With rVV10, we obtain for tetragonal Cu₂PdZn₃ (space group P4/mmm, tetragonal) a density of states within about 0.2 eV of the Fermi energy of 0.299 states/eV per atom.
Calculations on TiV3 (space group Cmcm) with LDA yield a density of states within about 0.2 eV of the Fermi energy of 1.704 states/eV per atom.
Calculations on cubic YZrLi₂ (space group Fm3̄m, cubic) (keeping the YZrZn₂ lattice) with WC yield a density of states within about 0.2 eV of the Fermi energy of 1.319 states/eV per atom.
With GGA-PBEsol, we obtain for cubic MgZnGe (space group F4̄3m, cubic) a density of states within about 0.2 eV of the Fermi energy of 0.183 states/eV per atom, a Fermi velocity averaged over the Fermi surface of 8.514 10⁵ m/s, an isotropic shear modulus μ (Hill approximation) of 26.02 GPa, a polycrystalline Young's modulus (Hill) of 68.50 GPa, an elastic stiffness c11 of 88.47 GPa and an elastic stiffness c12 of 49.02 GPa.
With r2SCAN+rVV10, we obtain for tetragonal TaCo₃ (space group I4/mmm, tetragonal) a density of states within about 0.2 eV of the Fermi energy of 0.864 states/eV per atom, a Fermi velocity averaged over the Fermi surface of 3.046 10⁵ m/s, a spin polarization around the Fermi energy of -65.94 % and a largest atomic spin magnetic moment of 1.245 μB.
In the lab, unstrained MnNi2Ga (L2_1, Fm-3m) shows an ordered moment of 2.74 μB (for Mn, extrapolated to 0 K, polarised neutron scattering). Calculations on MnNi2Ga (space group P4/mmm) (on the lattice of MnIr2Ga) with GGA-PBEsol yield a density of states within about 0.2 eV of the Fermi energy of 0.680 states/eV per atom, a Fermi velocity averaged over the Fermi surface of 3.550 10⁵ m/s, a spin polarization around the Fermi energy of -39.01 % and a largest atomic spin magnetic moment of 3.697 μB.
With r²SCAN, we obtain for Zr6NiIn2 (space group P-62m) a density of states within about 0.2 eV of the Fermi energy of 1.183 states/eV per atom.
Calculations on RuPtNiAl3 (space group P4mm) with LDA+SOC yield a density of states within about 0.2 eV of the Fermi energy of 0.299 states/eV per atom.
With WC, we obtain for tetragonal Sr₂CaLaIr (space group P4/mmm, tetragonal) a density of states within about 0.2 eV of the Fermi energy of 0.744 states/eV per atom.
Calculations on BaZnSiGe2 (space group I4mm) with r²SCAN yield a density of states within about 0.2 eV of the Fermi energy of 0.269 states/eV per atom, a Drude plasma energy ħω_p averaged over directions of 6.036 eV, an in-plane Drude plasma frequency of 7.241 eV, a (ρλ)_avg over directions of 14.81 10⁻¹⁶ Ω m² and a product of resistivity and electron mean free path in the ab plane of 10.68 10⁻¹⁶ Ω m².
Calculations on orthorhombic Ga₂Al₂N₃As (space group Pmm2, orthorhombic) with HSE yield a density of states within about 0.2 eV of the Fermi energy of 0.054 states/eV per atom.
Calculations on ScRhFeCd (space group F-43m) with PBEsol+SOC yield a density of states within about 0.2 eV of the Fermi energy of 1.631 states/eV per atom, a largest atomic spin magnetic moment of 2.254 μB and a maximum absolute m_orb over all atomic sites of 0.189 μB.
With WC, we obtain for ZrPd2Au (space group I4/mmm) (at 5 GPa) a density of states within about 0.2 eV of the Fermi energy of 0.325 states/eV per atom and a Fermi velocity averaged over the Fermi surface of 5.904 10⁵ m/s.
Calculations on cubic HfSe (space group F4̄3m, cubic) with r²SCAN yield a density of states within about 0.2 eV of the Fermi energy of 1.331 states/eV per atom, a Fermi velocity averaged over the Fermi surface of 3.025 10⁵ m/s, a Drude plasma energy ħω_p averaged over directions of 3.611 eV, a (ρλ)_avg over directions of 11.86 10⁻¹⁶ Ω m² and a relative energy E_rel (reference: P6̄m2 structure) of 868.2 meV atom⁻¹.
Calculations on tetragonal V₃Sn (space group P4/mmm, tetragonal) with r²SCAN yield a density of states within about 0.2 eV of the Fermi energy of 0.819 states/eV per atom, a Fermi velocity averaged over the Fermi surface of 2.439 10⁵ m/s, a Drude plasma energy ħω_p averaged over directions of 3.364 eV, an in-plane Drude plasma frequency of 3.492 eV, a bare c-axis plasma frequency ωp,c of 3.093 eV and a (ρλ)_avg over directions of 13.72 10⁻¹⁶ Ω m².
Calculations on cubic YPt₄Ag (space group F4̄3m, cubic) with MS-B86bl yield a density of states within about 0.2 eV of the Fermi energy of 0.742 states/eV per atom.